| compound | symmetry | case | functional | remark | O 1s core-level binding energy shift from the defect-free crystal [eV] |
|---|---|---|---|---|---|
| alpha-aluminum oxide | R-3c | interstitial carbon atom, charge 0, atom: O with 1 C at 1.31 Å and 2 Al at 1.78 to 2.20 Å, 1.3 Å from the defect | PBEsol ΔSCF on r2SCAN geometries | such values missed their lab check | 0.60 |